DFT results

According to LAK on r2SCAN geometries, an O atom (bonded to 2 In and 1 Zn; to 1 In and 2 Zn without the defect; 2.71 Å from the defect) at an O vacancy holding two H (charge 0; as two H on metals; the missing O was bonded to 3 In and 1 Zn; nearest metals In at 2.0 Å, In at 2.5 Å, Zn at 2.5 Å, In at 2.7 Å and In at 2.8 Å) in amorphous 5:1:3 indium-gallium-zinc oxide (remark: such values missed their lab check; a learned potential made the glass; includes a lasting rearrangement of the glass) has a quadrupole coupling C_Q of ¹⁷O of 4.28 MHz.
According to HSE06 on r2SCAN geometries, an O atom (bonded to 3 In and 1 Zn; 3.19 Å from the defect) at interstitial H (charge -1; as a hydroxyl; nearest metals Zn at 2.1 Å, In at 2.5 Å, In at 2.5 Å, In at 2.6 Å and In at 3.2 Å) in amorphous In-Zn-O with In:Zn = 5:1 (remark: such values missed their lab check; a learned potential made the glass; it may ionize in a larger cell; metals trap two of the electrons, and in HSE06 such forms are almost never as stable as charge +1) has a quadrupole coupling C_Q of ¹⁷O of -1.91 MHz.